| Compound | Space group | Case | Theory | Remark | Most negative stable charge state [e] |
|---|---|---|---|---|---|
| monoclinic hafnia | #14 | N on the O site complexed with Y on the Hf site (NO–YHf) | HSE06 hybrid DFT | shallow levels aren't counted | -2 |